Simulation summary

ωB97M-V//r2SCAN+rVV10 with a CCSD(T) cluster correction predicts that the reaction N-H* + AlEt3 → N-AlEt2* + C2H6 (first ligand exchange) on β-Si3N4(0001) with 6.0 NH2 and 6.0 NH per nm² (1.50 nm² cell) (remark: r2SCAN+rVV10 missed its lab check on barriers) has an activation barrier relative to the adsorbed state of 1.36 eV, an energy of the transition state above the separated reactants of -0.32 eV and an activation energy of the reverse reaction starting from the adsorbed products of 1.44 eV.

r2SCAN+rVV10 gives a C atom occupying a Cd lattice site in wurtzite CdS in P6₃mc a nearest-neighbour C–S distance, charge state +2 of 1.72 Å, an off-center distance of the C dopant, charge state +2 of 0.96 Å, a nearest-neighbour C–S distance, charge state +1 of 1.76 Å, an off-center distance of the C dopant, charge state +1 of 0.87 Å, a nearest-neighbour C–S distance, charge state 0 of 1.76 Å and an off-center distance of the C dopant, charge state 0 of 0.94 Å.

r2SCAN predicts that Co at the [12̄10](101̄1) STGB in hcp Ru (tilt axis [12̄10], boundary plane (101̄1)) (substituting for Ru 2.3 Å from the boundary plane, one solute atom per 0.66 nm²) (remark: this method missed its lab check) has an energy of the segregated solute minus that of the solute on a substitutional site in bulk Ru of -0.08 eV.

ωB97M-V//ωB97X-D3(BJ) predicts that the gas-phase dissociative electron attachment e⁻ + W(iPr)Cl5 → W(iPr)Cl4 + Cl⁻ (remark: not checked against measurements) has a reaction threshold energy from thermochemistry at 0 K of -1.82 eV.

PBEsol on HSE06 geometries predicts that the C–F complex (C_O–Fᵢ) in alpha-quartz SiO₂ (charge 0, spin 1/2, about C1 symmetry, nucleus: O with 2 Si at 1.61 to 1.62 Å, 2.79 Å from the atom with the most spin) has an isotropic hyperfine parameter a for ¹⁷O of -4.27 MHz, an electron–nuclear dipolar coupling constant T for ¹⁷O (A∥ = A_iso + 2T) of -3.42 MHz, a ¹⁷O quadrupolar coupling constant CQ of -5.02 MHz and a net spin within the atom's Voronoi cell of 0.021 electrons.

LC-ωPBE-D3(BJ)/SMD//B3LYP-D4 with no outer waters predicts that the aqueous conversion of [WF6]⁻ (octahedral, doublet) to [WF6(H2O)]⁻ (pentagonal bipyramidal, doublet) (balanced by liquid water) (remark: not checked against measurements) has a standard Gibbs energy change (ΔG°, 25 °C) of 40.3 kJ/mol.

TASK on r2SCAN+rVV10 geometries gives an orthorhombic (Pca2_1) Hf₀.₅Zr₀.₅O₂(001) ferroelectric capacitor with Mo(110) electrodes at zero bias (8 cation planes thick, ordered alloy, bcc Mo strained to fit the film, abrupt single-domain model, polarization counted from cubic fluorite, with 1 O added for each outermost cation at its top interface, polarized toward the top interface) (remark: not checked against measurements) a top-contact Schottky barrier for electrons minus that of the stoichiometric contact of 0.17 eV.

LAK on r2SCAN geometries predicts that the O atom (of those within 4 Å) whose 1s level changes most at an O vacancy holding one H (charge -1; with two electrons trapped on metals) in amorphous InGaZnO₄ generated with a cooling rate of 3 K/ps (remark: such values missed their lab check; a learned potential made the glass; some sites may ionize in a larger cell; some sites include a lasting rearrangement of the glass; most sites are probably less stable than at charge +1) has a mean magnitude of the ¹⁷O quadrupolar coupling constant C_Q over 19 sites of 4.06 MHz, a lower end of the range of ¹⁷O C_Q magnitudes across 19 sites of 2.00 MHz, a maximum magnitude of the ¹⁷O quadrupolar coupling constant C_Q over 19 sites of 5.86 MHz and a 1σ spread in the magnitude of C_Q(¹⁷O) across 19 sites of 1.18 MHz.

RPBE//PBE0-D3(BJ) gives the gas-phase reaction Ru(EtCp)2 → Ru(cyclo[C(CH2)CHCHCHCH])(EtCp) + CH3 (remark: not checked against measurements) an enthalpy of reaction at 298 K of 284.2 kJ/mol.

PBE0-D3(BJ)/SMD//B3LYP-D4 with no outer waters gives the aqueous conversion of [CeF(OH)(H2O)5]⁺ (distorted capped trigonal prismatic, doublet) to [CeF(OH)(H2O)4]⁺ (octahedral, doublet) (balanced by liquid water) (remark: not checked against measurements) a standard Gibbs energy change (ΔG°, 25 °C) of -11.4 kJ/mol.

PBE0-D3(BJ)//ωB97X-D3(BJ) gives the gas-phase dissociation SnMe2Br → SnMe2 + Br (remark: not checked against measurements) a dissociation energy at 0 K of 2.56 eV.

r2SCAN-D4//ωB97X-D3(BJ) predicts that the reaction CH₂I₂(g) → CH₂I(g) + I(g) (remark: not checked against measurements) has a dissociation energy at 0 K of 1.97 eV.